Simulation summary

crystal & space group & case & theory & remark & result \\
\hline
bare Mo(110) surface & - & C atom (bonded to 2 O, and to 2 Mo of the surface) of intact adsorbed CO2, surface coverage 0.89 nm⁻² & RPBE ΔSCF on r²SCAN+rVV10 geometries & not checked against measurements; at best metastable, as a reacted form is lower & core-level C 1s binding-energy shift (relative to C bonded to 2 O in gaseous CO2, after adding the adsorbate-free surface's work function) -7.17 eV \\
amorphous Ta$_{2}$O$_{5}$ with 4.7 OH per 100 Å² of surface & - & HfCl4 adsorbed on a full inhibitor layer of acetic acid (bound by AcOH + OH* → C2H3O2* + H2O; 3.9 per nm²), less one molecule per cell,, 1.27 nm² surface unit cell & optB88-vdW//r²SCAN+rVV10 & not checked against measurements; one patch of a glass that a learned potential made; the slab has a lower form & molecular adsorption energy (negative if bound) -1.99 eV \\
Si(CH$_{3}$)$_{3}$* → Si(CH$_{3}$)$_{2}$* + CH$_{3}$* on Ir(111) & - & - & RPBE//rev-vdW-DF2 & - & activation barrier from the adsorbed reactant 0.45 eV \\
bare Si(100), with buckled dimers (p(2×2)) & - & C atom (in C5H7O; bonded to O and 2 C) of reacted acetylacetone (enol) (split into C5H7O (on Si) and OH (on Si)), coverage 0.85 per nm² & r²SCAN ΔSCF on r²SCAN+rVV10 geometries & other products may be lower; less sure, as electrons probably drifted into a level that the hole pulls down & core-level C 1s binding energy (from the vacuum level of the adsorbate-free surface, calibrated to one measured line) 291.31 eV \\
monoclinic ZrO2 & P21/c & Mo on Zr's site, net spin 0 μB at charge +2 and 1 μB at charge +1 & HSE06 & - & transition level above valence band (+2/+1) 2.11 eV; transition level below conduction band (+2/+1) 3.18 eV \\
dissociative ionization of gaseous Mo(OH)$_{2}$ to Mo(OH)⁺ + OH + 2e⁻ by electron impact & - & - & ωB97M-V//ωB97X-D3(BJ) & not checked against measurements & thermochemical threshold energy at 0 K 11.66 eV \\
wurtzite AlN with Mg on 25% of the cation sites and Ta on 12.5% of the cation sites & - & (0001) film at 0% biaxial strain, one quasi-random Al30Mg12Ta6N48 cell, uniform polarization reversal through the layered hexagonal structure & r²SCAN+rVV10 & this method missed its lab check; real films switch at far lower fields & intrinsic coercive field from the path's steepest slope (forward) 21.9 MV/cm; intrinsic coercive field from the path's steepest slope (backward) 20.5 MV/cm \\
amorphous Ga-Zn oxide (Ga:Zn = 2:1) & - & Ga atom (neighbours O at 1.86, 1.87, 1.87 and 1.89 Å; H at 1.95 Å; nearest metal Ga at 2.72 Å; 1.95 Å from the defect) at an O vacancy holding two H (charge +1; as two H on metals; the missing O was bonded to 2 Ga and 2 Zn; nearest metals Ga at 2.2 Å, Zn at 2.4 Å, Ga at 2.4 Å, Zn at 2.6 Å and Ga at 3.6 Å) & HSE06 on r²SCAN geometries & a learned potential made the glass; this method's Ga and In couplings were 30 to 70% too small in two measured radicals; the isotropic part lacks core polarization; this form is never the stable one in HSE06 & isotropic ⁶⁹Ga hyperfine coupling -188 MHz; principal ⁶⁹Ga hyperfine value (smallest in size) -174 MHz; principal ⁶⁹Ga hyperfine value (middle in size) -191 MHz; principal ⁶⁹Ga hyperfine value (largest in size) -197 MHz \\
wurtzite gallium nitride & - & Nb$_{Ga}$ center, charge +2, atom: N with 1 Nb at 1.95 Å and 3 Ga at 2.03 Å, 1.9 Å from the defect & HSE06 ΔSCF on r²SCAN geometries & such values missed their lab check & core-level N 1s binding-energy shift (relative to the perfect crystal) 1.30 eV \\
monoclinic hafnium oxide & - & Os$_{Hf}$ center, total magnetization (μB): 2 for q = +2, 3 for q = +1 & DD-r²SCAN & a lower electronic state was found; the host also self-traps holes; such values missed their lab check & vertical emission energy if radiative (hole capture at charge +1) 0.21 eV; vertical photoionization energy (hole release from charge +2) 3.36 eV \\
alpha-alumina & R$\bar{3}$c, rhombohedral & nearest-neighbor Vac$_{O}$–Vac$_{O}$ pair, charge -1, spin 1/2, about Ci symmetry, nucleus: Al with 5 O at 1.88 to 2.01 Å, 2.82 Å from the atom with the most spin, mean of 2 alike & HSE06 & the isotropic part lacks core polarization & isotropic ²⁷Al hyperfine coupling a 447 MHz; axial ²⁷Al hyperfine coupling b (A∥ = a + 2b) 14.2 MHz \\
aqueous cleavage of the Si-O bond of SiF2-O in the ring SiF2O(SiH2O)3 (a cluster model of SiO2) by water & - & associative mechanism, in pure water, 3 extra water molecules treated explicitly & r²SCAN-D4/SMD//B3LYP-D4 & this method missed its lab check; the change with temperature is unreliable & log10 of the Eyring rate per bond in s⁻¹ (80 °C, in pure water) 5.7; log10 of the Eyring rate per bond in s⁻¹ (160 °C, in pure water) 5.4 \\